Compound, Space group, Method, Result
hexagonal YNiPt, No. 189, r²SCAN, field gradient Vzz (Pt) -18.4 ×10²¹ V/m²; field gradient's asymmetry (Pt) 0.35
tetragonal Sc2IrPt, No. 123, r²SCAN, field gradient Vzz (Ir) -10.2 ×10²¹ V/m²; field gradient's asymmetry (Ir) 0.00
tetragonal Ba6InGa, No. 139, r²SCAN, field gradient Vzz (In) -4.04 ×10²¹ V/m²; field gradient's asymmetry (In) 0.00; quadrupole coupling size (In) 75.4 MHz; highest NQR line (In) 12.6 MHz; field gradient Vzz (Ga) -2.99 ×10²¹ V/m²; field gradient's asymmetry (Ga) 0.00
stannite Cu2HgSiTe4, -, r²SCAN+rVV10, field gradient Vzz (Hg) 6.91 ×10²¹ V/m²; field gradient's asymmetry (Hg) 0.00
tetragonal Ba2IrAuN, No. 123, r²SCAN+rVV10, field gradient Vzz (Ir) -60.0 ×10²¹ V/m²; field gradient's asymmetry (Ir) 0.00
SnTe, Cmcm, r²SCAN+rVV10, field gradient Vzz (Te) -1.01 ×10²¹ V/m²; field gradient's asymmetry (Te) 0.25
Sc4OsHg3, P4/mmm, r²SCAN, field gradient Vzz (Os) 16.3 ×10²¹ V/m²; field gradient's asymmetry (Os) 0.00; quadrupole coupling size (Os) 339 MHz; highest NQR line (Os) 170 MHz
LaPtZn2, Cmcm, r²SCAN, field gradient Vzz (Zn) -1.71 ×10²¹ V/m²
orthorhombic YRhPt4, No. 65, r²SCAN, field gradient Vzz (Rh) -0.64 ×10²¹ V/m²; field gradient's asymmetry (Rh) 0.36
rhombohedral Mg8Pt6Sb, No. 148, r²SCAN, field gradient Vzz (Pt) 7.78 ×10²¹ V/m²; field gradient's asymmetry (Pt) 0.36
ScRhIr2B, P4/mmm, r²SCAN, field gradient Vzz (Rh) -0.73 ×10²¹ V/m²
rhombohedral LaY2Zr, No. 160, r²SCAN, field gradient Vzz (La) -10.9 ×10²¹ V/m²; field gradient's asymmetry (La) 0.00; quadrupole coupling size (La) 54.1 MHz; highest NQR line (La) 11.6 MHz; field gradient Vzz (Zr) 9.53 ×10²¹ V/m²; field gradient's asymmetry (Zr) 0.00
orthorhombic YbPt, No. 62, r²SCAN, field gradient Vzz (Pt) 14.5 ×10²¹ V/m²; field gradient's asymmetry (Pt) 0.42
AmAu4, I4/mmm, r²SCAN, field gradient Vzz (Au) -16.1 ×10²¹ V/m²; field gradient's asymmetry (Au) 0.51; quadrupole coupling size (Au) 213 MHz; highest NQR line (Au) 111 MHz
tetragonal BaRhAuP, No. 129, r²SCAN, field gradient Vzz (Au) 42.3 ×10²¹ V/m²; field gradient's asymmetry (Au) 0.00; quadrupole coupling size (Au) 559 MHz; highest NQR line (Au) 280 MHz
hexagonal LaYCo8B2, No. 191, r²SCAN, field gradient Vzz (B) -0.44 ×10²¹ V/m²; field gradient's asymmetry (B) 0.47; quadrupole coupling size (B) 0.427 MHz; highest NQR line (B) 0.221 MHz